DFT results

Q: What does r2SCAN on HSE06 geometries give for an Al dopant on a Si site next to an Al dopant on a Si site in 4H-CSi (4H polytype, charge -1, spin 1/2, on the hexagonal site of Si and the hexagonal site of Si, about Cs symmetry, nucleus: C with 2 Si at 1.83 to 1.84 Å and 2 Al at 2.00 Å, with the most spin) (remark: in a test radical the isotropic part was over 25% off the all-electron value)?
A: The ¹³C isotropic hyperfine parameter a_iso is 38.9 MHz and the b(¹³C) (where A∥ = a + 2b) is 29.9 MHz.

Task: estimate the DD-PBE0 on HSE06 geometries result for Si on a lattice site next to a C vacancy in diamond (C) (charge -1, spin 1/2, about C2h symmetry, nucleus: C with 4 C at 1.54 to 1.56 Å, 2.49 Å from the atom with the most spin, mean of 4 alike).
Answer: ¹³C isotropic hyperfine parameter a_iso 5.95 MHz, b(¹³C) (where A∥ = a + 2b) 1.56 MHz and spin density integrated over the atom's Voronoi cell 0.011 electrons